| formula | case | method | remark | shortest distance from the molecule's Cl to the surface's H [Å] | shortest distance from the molecule's Hf to the surface's N [Å] | height of the precursor's Hf above the undisturbed layer's top heavy atom [Å] | net Bader charge of the adsorbed molecule [e] |
|---|---|---|---|---|---|---|---|
| amorphous Si3N4 with 4.3 NH2 and 4.3 NH per nm² | HfCl4 adsorbed on a full inhibitor layer of hexafluoroacetylacetone (enol) (bound by Hhfac + NH2* → C5HO2F6* + NH3; 1.7 per nm²), less one molecule per cell,, 1.16 nm² cell | r2SCAN+rVV10 | one patch of a glass that a learned potential made; the slab has a lower form | 2.58 | 2.39 | -1.9 | -0.15 |